Computed values

LDA predicts that RuNi4 in I4/m (remark: doubtful: it includes the strain energy of another functional's geometry) has a ΔH$_{f}$ of 0.07 eV/atom.
LDA predicts that a neutral Ti-on-Nb antisite defect ($\mathrm{Ti_{Nb}}$) in NbRu$_{2}$Ti in P4/mmm (simulation box of 32 atoms) has a density of states within about 0.4 eV of the Fermi energy of 0.756 states/eV per atom.
PBEsol predicts that the (100) surface of Nb4W5 in I4/mmm (14.4 Å film) has a density of states within about 0.2 eV of the Fermi energy of 0.827 states/eV per atom.
HSE06 predicts that a substitutional Pb impurity at the Sn site ($\mathrm{Pb_{Sn}}$) in Bi$_{2}$SnZn in I-42d (1/8 substitution) (remark: doubtful: it includes the strain energy of another functional's geometry) has an energy of substitution of 0.28 eV.